At the PBEsol level, a neutral In vacancy in a sheet of InGa3Se4 (32-atom cell) shows a calculated largest spacing between adjacent energy levels near the Fermi level of 1.355 eV and a calculated HOMO-LUMO gap of 0.000 eV.

At the r²SCAN level, triclinic Na2ZrGe2SO6 in P-1, #2 (intermediate defect pair) shows a calculated largest spacing between adjacent energy levels near the Fermi level of 3.782 eV and a calculated HOMO-LUMO gap of 3.782 eV.

At the HISS level, a nitrogen-for-sulfur substitution (NS) in triclinic RbAuHgS2 in P-1, #2 (substituted fraction x = 1/12) (remark: doubtful) shows a calculated largest spacing between adjacent energy levels near the Fermi level of 1.717 eV.

According to TASK, a tellurium-for-selenium substitution (TeSe) (3-fold site) in monoclinic Se2Cl in C2/m, #12 (substituted fraction x = 1/24) has a calculated largest spacing between adjacent energy levels near the Fermi level of 1.266 eV and a calculated HOMO-LUMO gap of 1.266 eV.

At the HSE06 level, an antimony-for-tellurium substitution (SbTe) (next to 1 Cd and 5 Pb) in triclinic Pb5CdSe3Te3 in P1, #1 (substituted fraction x = 1/6) shows a calculated largest spacing between adjacent energy levels near the Fermi level of 0.812 eV and a calculated HOMO-LUMO gap of 0.000 eV.

According to TASK, a neutral native magnesium interstitial (Mg_{i}) in monoclinic MgPb3S4 in C2/m, #12 (48 atoms/cell) has a calculated largest spacing between adjacent energy levels near the Fermi level of 0.549 eV and a calculated HOMO-LUMO gap of 0.000 eV.

At the HSE06 level, a neutral arsenic vacancy (VAs) (site 7 of 8) in monoclinic In4Ga3AlAs8 in Pm, #6 (32 atoms/cell) (remark: doubtful) shows a calculated largest spacing between adjacent energy levels near the Fermi level of 0.550 eV.

At the r²SCAN level, Ca substituting for Mg in MgSnPAs in I212121 (1 in 10) shows a calculated largest spacing between adjacent energy levels near the Fermi level of 1.362 eV and a calculated HOMO-LUMO gap of 1.362 eV.

According to HSE06, an aluminum-for-platinum substitution (AlPt) in rhombohedral Sr3CoPtO6 in R-3c, #167 (substituted fraction x = 1/4) (remark: doubtful) has a calculated largest spacing between adjacent energy levels near the Fermi level of 1.635 eV.

At the r2SCANh level, W substituting for Gd in M-type GdTaO4 in C2/c (1 in 4) shows a calculated largest spacing between adjacent energy levels near the Fermi level of 3.181 eV, a calculated HOMO-LUMO gap of 1.704 eV, a total magnetic moment per cell of 24 Bohr magnetons and a largest local spin magnetic moment μ_spin of 6.941 Bohr magnetons.

According to PBEsol, a chlorine-for-selenium substitution (ClSe) in tetragonal FrLiHgSe2 in I-4m2, #119 (substituted fraction x = 1/10) has a calculated largest spacing between adjacent energy levels near the Fermi level of 0.764 eV and a calculated HOMO-LUMO gap of 0.000 eV.

At the SCAN+rVV10 level, a sulfur-for-nitrogen substitution (SN) (site 8 of 8) in tetragonal ordered Sc0.625In0.375N in P4mm, #99 (3.12% S substitution) shows a calculated largest spacing between adjacent energy levels near the Fermi level of 0.705 eV and a calculated HOMO-LUMO gap of 0.000 eV.

At the r²SCAN level, cubic Tl2ReCl6 in Fm-3m, #225 (remark: not the ground state) shows a calculated largest spacing between adjacent energy levels near the Fermi level of 1.579 eV and a calculated HOMO-LUMO gap of 1.579 eV.

At the r2SCAN+rVV10 level, a neutral native oxygen interstitial (O_{i}) in orthorhombic YSO in Cmce, #64 (36 atoms/cell) shows a calculated largest spacing between adjacent energy levels near the Fermi level of 1.625 eV and a calculated HOMO-LUMO gap of 1.625 eV.

At the RS-DDH level, a neutral cadmium vacancy (VCd) (site 1 of 2) in trigonal Cd2HgZn3S6 in P3m1, #156 (36 atoms/cell) (remark: doubtful: a hybrid seldom loses a moment, so this one has probably kept a false state from its start) shows a calculated largest spacing between adjacent energy levels near the Fermi level of 1.236 eV, a calculated HOMO-LUMO gap of 0.000 eV, a total magnetic moment per cell of 0.000 Bohr magnetons and a largest local spin magnetic moment μ_spin of 0.031 Bohr magnetons.

At the HSEsol level, a neutral interstitial helium atom (He_{i}) in trigonal RbGeVCl6 in P312, #149 (27 atoms/cell) (remark: doubtful) shows a calculated largest spacing between adjacent energy levels near the Fermi level of 1.553 eV.

According to HSE06, ZnInNO in Pmc21 has a calculated largest spacing between adjacent energy levels near the Fermi level of 1.102 eV and a calculated HOMO-LUMO gap of 1.102 eV.

At the DD-RSH-CAM level, tetragonal Si5C3 in I-42m, #121 shows a calculated largest spacing between adjacent energy levels near the Fermi level of 0.851 eV and a calculated HOMO-LUMO gap of 0.851 eV.

According to PBEsol+D3, rhombohedral Ba2PI in R-3m, #166 has a calculated largest spacing between adjacent energy levels near the Fermi level of 1.231 eV and a calculated HOMO-LUMO gap of 1.231 eV.

According to GW (G0W0 from r2SCAN), a neutral fluorine vacancy (VF) (site 4 of 4) in triclinic InNH5OF4 in P-1, #2 (24 atoms/cell) has a calculated largest spacing between adjacent energy levels near the Fermi level of 3.754 eV and a calculated HOMO-LUMO gap of 2.765 eV.

At the HSE06 level, a 2D form of VPt2SSe5 shows a calculated largest spacing between adjacent energy levels near the Fermi level of 1.132 eV, a calculated HOMO-LUMO gap of 1.132 eV and a largest local spin magnetic moment μ_spin of 1.226 Bohr magnetons.

At the MGGAC level, a rhodium-for-indium substitution (RhIn) in orthorhombic InS (6.25% Rh substitution) shows a calculated largest spacing between adjacent energy levels near the Fermi level of 1.074 eV and a calculated HOMO-LUMO gap of 1.074 eV. Experiment gives undoped InS (β, orthorhombic, Pnnm) a band gap of 2.07 eV (indirect).

At the HISS level, an indium-for-gallium substitution (InGa) in SC16 GaAs (substituted fraction x = 1/16) shows a calculated largest spacing between adjacent energy levels near the Fermi level of 0.297 eV and a calculated HOMO-LUMO gap of 0.297 eV. Experiment gives GaAs (phase not stated) a band gap of 1.42 eV (approximate, undoped).

At the HSE06 level, an oxygen-for-chlorine substitution (OCl) in PbFCl-type CaHCl in P4/nmm, #129 (substituted fraction x = 1/16) shows a calculated largest spacing between adjacent energy levels near the Fermi level of 2.780 eV, a calculated HOMO-LUMO gap of 2.158 eV, a total magnetic moment per cell of 1 Bohr magnetons and a largest local spin magnetic moment μ_spin of 0.891 Bohr magnetons.

According to HSE06+D3(BJ), a neutral sulfur vacancy (VS) (site 1 of 6) in trigonal HfZrPtS6 in P3m1, #156 (36 atoms/cell) (remark: doubtful: a hybrid seldom loses a moment, so this one has probably kept a false state from its start) has a calculated largest spacing between adjacent energy levels near the Fermi level of 1.076 eV, a calculated HOMO-LUMO gap of 0.062 eV, a total magnetic moment per cell of 0.000 Bohr magnetons and a largest local spin magnetic moment μ_spin of 0.023 Bohr magnetons.

At the GW (G0W0 from r2SCAN) level, monoclinic ordered CdS0.6Se0.4 in C2, #5 shows a calculated largest spacing between adjacent energy levels near the Fermi level of 1.525 eV and a calculated HOMO-LUMO gap of 1.525 eV.

At the HSE06 level, a mercury-for-cadmium substitution (HgCd) (site 3 of 4) in orthorhombic ordered Cd0.875Zn0.125S in Imm2, #44 (substituted fraction x = 1/14) shows a calculated largest spacing between adjacent energy levels near the Fermi level of 1.063 eV and a calculated HOMO-LUMO gap of 1.063 eV.

At the HSE06 level, a neutral native selenium interstitial (Se_{i}) in monoclinic CdHg5Se2Te4 in Cm, #8 (36 atoms/cell) shows a calculated largest spacing between adjacent energy levels near the Fermi level of 0.339 eV and a calculated HOMO-LUMO gap of 0.339 eV.

According to HSE06, Au substituting for Hg in K2HgSnSe4 in I-42m (1 in 4) has a calculated largest spacing between adjacent energy levels near the Fermi level of 1.611 eV, a calculated HOMO-LUMO gap of 0.000 eV, a total magnetic moment per cell of 1 Bohr magnetons and a largest local spin magnetic moment μ_spin of 0.216 Bohr magnetons. When undoped K2HgSnSe4 (tetragonal) is measured, the band gap is 2.01 eV.

According to LDA, monoclinic Ga3Al4PAs6 in Cm, #8 has a calculated largest spacing between adjacent energy levels near the Fermi level of 1.379 eV and a calculated HOMO-LUMO gap of 1.379 eV.

According to HSE06, a neutral Ca vacancy (10-fold site) in Ca4Bi2O in I4/mmm (35-atom cell) (remark: doubtful: the moment doesn't fit the electron count, so bands are partly filled on this k-mesh) has a calculated largest spacing between adjacent energy levels near the Fermi level of 1.438 eV, a calculated HOMO-LUMO gap of 0.000 eV, a total magnetic moment per cell of 0.756 Bohr magnetons and a largest local spin magnetic moment μ_spin of 0.089 Bohr magnetons.

According to DD-r2SCANH, monoclinic Al2B5N7 in Cm, #8 has a calculated largest spacing between adjacent energy levels near the Fermi level of 3.996 eV and a calculated HOMO-LUMO gap of 3.996 eV.